Computed values

HSE06 hybrid DFT run on α-gallium nitride, Fe_Ga, charge 0, spin 5/2, about C3v symmetry, nucleus: Ga with 4 N at 1.94 to 1.95 Å, 3.19 Å from the atom with the most spin, mean of 6 alike (remark: the sign means little, as η is near 1) finished: quadrupole coupling eQVzz/h of ⁶⁹Ga = -1.86 MHz, field-gradient asymmetry η = 0.99